the aqueous cleavage of the Ti-O bond of Ti(OH)3-OTi(OH)3 (a cluster model of TiO2) by F⁻, 1 further explicit water, etchant at 1 mol/L, a path on which the metal first binds the new group
functional: r2SCAN-D4/SMD//B3LYP-D4
remark: this method missed its lab check; the metal has fewer neighbors than in many solids, so may react far more easily than its film; the metal may hold too few waters; with so few waters the barrier may be far off; ωB97M-V's barriers on metals are below measured ones; forms with a further bridge, which can be much lower, were left out
Gibbs energy barrier at 25 °C (largest rise from the reactants or any minimum reached first): 41.9 kJ/mol
log10 of the Eyring rate per bond in s⁻¹ (25 °C, 1 mol/L of etchant): 5.4

ordered Ga0.75Al0.25P (space group No. 215), Y-on-Ga substitution (Y_Ga), atomically ordered alloy
functional: DD-RSH-CAM
distance from the Y atom to its nearest neighbour, P (charge 0): 2.63 Å
displacement of the Y atom from the lattice site (charge 0): 0.04 Å

SiF3 adsorbed on the Rh (100) facet
functional: optB88-vdW//rev-vdW-DF2
remark: the same calculation in rev-vdW-DF2 missed its lab check
formation energy (against HF(g), SiH4(g) and H2(g)): -5.18 eV

amorphous SiO2 surface with 4.1 OH nm⁻², etch step (*O)3Si(OH) + HF(g) + HF(g) → (*O)2SiF(OH) + *OH + HF(g) (HF breaking the Si-O back bond, with a second HF as the proton's relay), starting geometry around one Si atom: Si-O bonds of 1.60, 1.63, 1.64 and 1.64 Å, in a cell of 1.45 nm²
functional: rev-vdW-DF2//r2SCAN+rVV10
remark: not checked against measurements; one patch of a glass that a learned potential made; one site of one small amorphous model; the surface is metastable, as it has a lower form
co-adsorption energy of both molecules before reaction (negative if bound): -1.20 eV

am-Ga2O3, O atom (bonded to 2 Ga; to 3 Ga without the defect; 2.88 Å from the defect) at an O vacancy holding one H (charge -1; as H on metal; the missing O was bonded to 3 Ga; nearest metals Ga at 1.5 Å, Ga at 1.8 Å, Ga at 2.2 Å, Ga at 3.3 Å and Ga at 3.4 Å)
functional: r2SCAN
remark: such values missed their lab check; a learned potential made the glass; metals trap two of the electrons
quadrupole coupling C_Q of ¹⁷O: 5.76 MHz
field-gradient asymmetry η: 0.59

step NH3* + F* → NH2* + HF* on tetragonal MoSi2(110) terminated by Mo/Si
functional: optB88-vdW//rev-vdW-DF2
remark: not checked against measurements
reaction energy (each species adsorbed separately): 1.06 eV

the reaction AlH2I* → AlH2* + I* on Al/Cu-terminated θ-CuAl2(101)
functional: harmonic transition-state theory on rev-vdW-DF2
remark: this method missed its lab check on barriers; the saddle has no imaginary mode on a rigid slab
log10 of the forward rate constant in s⁻¹ (200 °C): 12.7
log10 of the forward rate constant in s⁻¹ (300 °C): 12.8
log10 of the forward rate constant in s⁻¹ (400 °C): 12.9
log10 of the backward rate constant in s⁻¹ (300 °C, per site at unit coverages): 10.9
log10 of the reaction probability per collision from the gas (300 °C): 0.0

amorphous In-Ga oxide (In:Ga = 3:1), Ga atom (bonded to 4 O; 3.77 Å from the defect) at an O vacancy (charge +2; the missing O was bonded to 3 In and 1 Ga; nearest metals In at 2.1 Å, Ga at 2.4 Å, In at 2.5 Å, In at 2.7 Å and Ga at 3.3 Å)
functional: r2SCAN
remark: such values missed their lab check; a learned potential made the glass; the sign means little, as η is near 1
quadrupole coupling C_Q of ⁷¹Ga: -6.0 MHz
field-gradient asymmetry η: 0.92